Computed values

WSSe homobilayer with atomic sequence Se-W-S-S-W-Se from the bottom, on the sliding pathway from AbA BcB to AbA CaC, 1 GPa pressure applied perpendicular to the layers, first letter is the lowest site, anion sites in capitals by optB86b-vdW (remark: the same calculation in r2SCAN+rVV10 missed its lab check; sensitive to the choice of valence shells) → width of a shear domain wall in the Frenkel–Kontorova model 3.52 nm
R-type (parallel) bilayer GaSe sliding from the AbbA BccB state to the AbbA CaaC state, biaxial strain of -4%, stacking sequence read from the bottom up, capital letters denote anions by LDA (remark: the same calculation in r2SCAN+rVV10 missed its lab check) → width of a shear domain wall in the Frenkel–Kontorova model 4.95 nm